| formula | symmetry | case | method | dNN(Cr–Se) at q = +2 [Å] | dNN(Cr–Se) at q = +1 [Å] |
|---|---|---|---|---|---|
| MgSe₈Zn₇ | F4̄3m, No. 216 | Cr interstitial defect, an ordered alloy | DFT (r2SCAN) | 2.69 | 2.56 |